First-principles data

According to r2SCAN, AcFeN2 in P3_121, #152 has a nearest neighbours (Fe–N) of 1.90 Å and a nearest neighbours (Ac–N) of 2.62 Å.
At the r2SCAN level, Pm3MgAlS7 in P6_3, #173 shows a nearest neighbours (Al–S) of 2.23 Å, a nearest neighbours (Mg–S) of 2.54 Å and a nearest neighbours (Pm–S) of 2.82 Å.
According to r2SCAN, Dy2ReO5 in I4/m, #87 has a nearest neighbours (Re–O) of 1.91 Å and a nearest neighbours (Dy–O) of 2.26 Å.
According to r2SCAN, CdAlIO6 in P-31c has a nearest neighbours (I–O) of 1.88 Å, a nearest neighbours (Al–O) of 1.90 Å and a nearest neighbours (Cd–O) of 2.32 Å.
At the r2SCAN level, Y2GaS in R-3m, #166 shows a nearest neighbours (Y–S) of 2.80 Å and a nearest neighbours (Y–Ga) of 2.94 Å.
According to r2SCAN, Mo3Ir in Pm-3n, #223 has a nearest neighbours (Mo–Mo) of 2.48 Å and a nearest neighbours (Mo–Ir) of 2.78 Å.
At the r2SCAN+rVV10 level, Ag2HgAuI6 in P1 shows a nearest neighbours (Au–I) of 2.68 Å, a nearest neighbours (Hg–I) of 2.68 Å and a nearest neighbours (Ag–I) of 2.77 Å.
At the r2SCAN+rVV10 level, CaYAuTe3 in Pnma, #62 shows a nearest neighbours (Au–Te) of 2.77 Å, a nearest neighbours (Y–Te) of 3.03 Å and a nearest neighbours (Ca–Te) of 3.20 Å.
According to r2SCAN, Y2Ni4As3P in P-4m2 has a nearest neighbours (Ni–As) of 2.30 Å, a nearest neighbours (Ni–P) of 2.30 Å and a nearest neighbours (Y–As) of 3.06 Å.
According to r2SCAN, LaScNi2 in Amm2, #38 has a nearest neighbours (Ni–Ni) of 2.59 Å, a nearest neighbours (Sc–Ni) of 2.64 Å and a nearest neighbours (La–Ni) of 2.74 Å.
At the r2SCAN level, V3Fe3Al2 in R3m, #160 shows a nearest neighbours (Fe–Al) of 2.43 Å, a nearest neighbours (V–Fe) of 2.45 Å and a nearest neighbours (V–V) of 2.52 Å.
According to r2SCAN, Ac2MgNbO6 in P2_1/c, #14 has a nearest neighbours (Nb–O) of 2.05 Å, a nearest neighbours (Mg–O) of 2.08 Å and a nearest neighbours (Ac–O) of 2.53 Å.
According to r2SCAN, Ti8In2C3N3 in P-3m1, #164 has a nearest neighbours (Ti–C) of 2.05 Å, a nearest neighbours (Ti–N) of 2.07 Å and a nearest neighbours (Ti–In) of 2.98 Å.
According to r2SCAN+rVV10, C14H26Cl8Cu2N4O2 in P-1, #2 has a nearest neighbours (H–O) of 0.99 Å, a nearest neighbours (N–H) of 1.03 Å, a nearest neighbours (H–C) of 1.08 Å, a nearest neighbours (C–C) of 1.38 Å, a nearest neighbours (Cu–O) of 2.00 Å and a nearest neighbours (H–Cl) of 2.03 Å.
According to r2SCAN, La3Ni8Ga in R3m has a nearest neighbours (Ni–Ni) of 2.46 Å, a nearest neighbours (Ni–Ga) of 2.64 Å and a nearest neighbours (La–Ni) of 2.82 Å.
According to r2SCAN, Mn7GaN2 in P4/mmm, #123 has a nearest neighbours (Mn–N) of 1.93 Å, a nearest neighbours (Mn–Ga) of 2.76 Å and a nearest neighbours (Mn–Mn) of 2.76 Å.
At the r2SCAN level, Co4Zn9 in I-43m, #217 shows a nearest neighbours (Co–Co) of 2.38 Å, a nearest neighbours (Co–Zn) of 2.49 Å and a nearest neighbours (Zn–Zn) of 2.55 Å.
According to r2SCAN, YbTcSi2O7 in C2 has a nearest neighbours (Si–O) of 1.62 Å, a nearest neighbours (Tc–O) of 2.01 Å and a nearest neighbours (Yb–O) of 2.21 Å.
At the r2SCAN level, ScNbRh6 in Fm-3m, #225 shows a nearest neighbours (Nb–Rh) of 2.74 Å and a nearest neighbours (Sc–Rh) of 2.74 Å.
According to r2SCAN, La2Cu7Zn3 in P2/m, #10 has a nearest neighbours (Cu–Cu) of 2.52 Å, a nearest neighbours (Cu–Zn) of 2.55 Å and a nearest neighbours (La–Cu) of 2.97 Å.
At the r2SCAN level, La2PtGa in P2_1/m, #11 shows a nearest neighbours (Pt–Ga) of 2.85 Å and a nearest neighbours (La–Pt) of 3.04 Å.
At the r2SCAN level, SrYZn2Ga2 in P-3m1, #164 shows a nearest neighbours (Zn–Ga) of 2.57 Å, a nearest neighbours (Y–Zn) of 3.02 Å and a nearest neighbours (Sr–Ga) of 3.44 Å.
According to r2SCAN, SrPd3Al2 in P6/mmm, #191 has a nearest neighbours (Pd–Al) of 2.56 Å and a nearest neighbours (Sr–Al) of 3.30 Å.
At the r2SCAN level, HfTa(AsO4)3 in R3c shows a nearest neighbours (As–O) of 1.65 Å, a nearest neighbours (Ta–O) of 1.95 Å and a nearest neighbours (Hf–O) of 2.04 Å.